Ag$_3$NbNi$_6$Ti$_5$ (Cmmm, No. 65), middle one of the dopant pairs; HSE; density of states within about 0.4 eV of the Fermi level 0.553 states/eV per atom
MgPdSi$_2$Sr (I-4m2, No. 119), Co$_{\mathrm{Pd}}$, 1/5 substitution; HSE; density of states within about 0.4 eV of the Fermi level 0.263 states/eV per atom; spin polarisation near the Fermi level -7.97 %; net spin moment of the cell 2.161 μB; largest spin moment on one atom 2.191 μB
As$_2$CdSn$_2$ (R-3m, No. 166), (11-20) face, 4.0 Å thin film; r²SCAN; work function 4.5 eV
HgZn2SSe2 (Pm); GGA-PBEsol; calculated widest gap near the Fermi level 0.264 eV; calculated gap between filled and empty levels 0.264 eV
Co3In2O8 (C2/m), (110) surface, 14.8 Å film; GGA-PBEsol; surface energy 1.4 J/m2
Hf3Ti2C5 (Immm), neutral C vacancy (site 3 of 3), 30-atom cell, from the pure elements; PET-OMAD-S (machine-learned potential); formation energy 0.6 eV
Tl2PdHgCl6 (C2/m); GGA-PBEsol; lowest optical phonon at the zone centre (negative if imaginary) 24.86 cm⁻¹; mean electronic relative permittivity 4.679; long-wavelength refractive index (mean over directions) 2.163
CuPbS$_3$Y (Pnma, No. 62), Sn$_{\mathrm{Pb}}$, 1/8 substitution; PBEsol0; calculated widest gap near the Fermi level 3.008 eV; calculated gap between filled and empty levels 3.008 eV